Simulation summary

With r2SCAN (VASP), we obtain for Bi on Al's site at the intrinsic stacking fault on (111) in Al (space group Fm-3m) (remark: this method missed its lab check) a change in the fault energy per 1% of sites (estimated for a dilute random solution) of -9.7 mJ/m².
With r2SCAN, we obtain for Be_Ir at the (111) intrinsic stacking fault in Ir (space group Fm-3m) (remark: this method missed its lab check) a change in the fault energy per 1% of sites (estimated for a dilute random solution) of -23.0 mJ/m².
With r2SCAN, we obtain for La_Rh at the (111) intrinsic stacking fault in Rh (space group Fm-3m) (remark: this method missed its lab check) a change in the fault energy per 1% of sites (estimated for a dilute random solution) of -22.4 mJ/m².
With r2SCAN, we obtain for S_Cu at the ESF on the (111) plane in Cu (space group Fm-3m) (remark: this method missed its lab check) a change in the fault energy per 1% of sites (estimated for a dilute random solution) of -14.5 mJ/m².
With r2SCAN, we obtain for Fe_Ag at the (111) intrinsic stacking fault in Ag (space group Fm-3m) (remark: this method missed its lab check; an electronic state is unsure) a change in the fault energy per 1% of sites (estimated for a dilute random solution) of 0.8 mJ/m².
Calculations on Nb on Zr's site at the I2 stacking fault on (0001) in Zr (space group P63/mmc) with r2SCAN (remark: this method missed its lab check) yield a change in the fault energy per 1% of sites (estimated for a dilute random solution) of -8.0 mJ/m².
Calculations on Os solute atom at an Ru lattice site near the I2 SF on (0001) of Ru (space group P63/mmc) with r2SCAN (remark: this method missed its lab check) yield a change in the fault energy per 1% of sites (estimated for a dilute random solution) of 0.8 mJ/m².
With r2SCAN (VASP), we obtain for Bi on Sb's site at the intrinsic stacking fault on (111) in InSb (space group F-43m) (charge 0) (remark: not checked against measurements; no larger than its uncertainty) a change in the fault energy per 1% of sites (of the Sb sites, estimated for a dilute random solution) of 0.0 mJ/m².
Calculations on Cu_Au at the (111) intrinsic stacking fault in Au (space group Fm-3m) with r2SCAN (VASP) (remark: this method missed its lab check; no larger than its uncertainty) yield a change in the fault energy per 1% of sites (estimated for a dilute random solution) of 0.2 mJ/m².
Calculations on Cd solute atom at an Os lattice site near the I2 SF on (0001) of Os (space group P63/mmc) with r2SCAN (remark: this method missed its lab check; the reference site may not be converged) yield a change in the fault energy per 1% of sites (estimated for a dilute random solution) of -48.1 mJ/m².
With r2SCAN, we obtain for Se_Pt at the (111) intrinsic stacking fault in Pt (space group Fm-3m) (remark: this method missed its lab check; a lower structure may be missing; may be too low, as whole planes slid) a change in the fault energy per 1% of sites (estimated for a dilute random solution) of -91.6 mJ/m².